Computed values

compound; space group; method; remark; highest zone-center phonon frequency [cm-1]
In4SnSb; P4/mmm, no. 123; PET-OMat-S (machine-learned potential); without LO-TO splitting; 92